Simulation summary

## ScGeTe4 (space group Cmc2_1, orthorhombic)
r2SCAN+D4 results
modulus of rigidity (G): 14 GPa
tensile modulus: 35 GPa

## La4Ti3O12 (space group R-3)
r2SCAN+rVV10 results
modulus of rigidity (G): 82 GPa
tensile modulus: 212 GPa

## Pd3Se8 (space group R-3, rhombohedral)
r2SCAN+rVV10 results
modulus of rigidity (G): 15 GPa
tensile modulus: 41 GPa

## Zr5N3 (space group C2/c, monoclinic)
r2SCAN results
modulus of rigidity (G): 112 GPa
tensile modulus: 280 GPa

## ordered CdTe0.25Se0.75 (space group I-42m, tetragonal)
r2SCAN+rVV10 results
modulus of rigidity (G): 14 GPa
tensile modulus: 39 GPa

## La4Ru (space group I41/amd)
r2SCAN+rVV10 results
modulus of rigidity (G): 16 GPa
tensile modulus: 41 GPa

## TaRhTe4 (space group Pmn2_1, orthorhombic)
r2SCAN+rVV10 results
modulus of rigidity (G): 19 GPa
tensile modulus: 48 GPa

## Ag4Bi2O5 (space group Pnna, orthorhombic)
r2SCAN results
modulus of rigidity (G): 18 GPa
tensile modulus: 48 GPa

## Ca2NiAlO5 (space group Ima2, orthorhombic)
r2SCAN results
modulus of rigidity (G): 67 GPa
tensile modulus: 175 GPa

## FeCu3Al4 (space group P4/mmm, tetragonal)
r2SCAN results
modulus of rigidity (G): 73 GPa
tensile modulus: 185 GPa

## antiperovskite Y3InC
r2SCAN+rVV10 results
modulus of rigidity (G): 71 GPa
tensile modulus: 167 GPa

## hexagonal GST124 (space group R-3m, rhombohedral)
r2SCAN+D4 results
modulus of rigidity (G): 22.6 GPa
tensile modulus: 54.4 GPa

## Cu2GeSeS2 (space group Imm2, orthorhombic)
r2SCAN results
modulus of rigidity (G): 34 GPa
tensile modulus: 89 GPa

## CaZn2AlSi (space group I4mm)
r2SCAN results
modulus of rigidity (G): 52 GPa
tensile modulus: 125 GPa

## Bi7Ta3O18 (space group C2/m)
r2SCAN results
modulus of rigidity (G): 53 GPa
tensile modulus: 132 GPa

## Be2SnSiAs4 (space group I-4)
r2SCAN+rVV10 results
modulus of rigidity (G): 54 GPa
tensile modulus: 130 GPa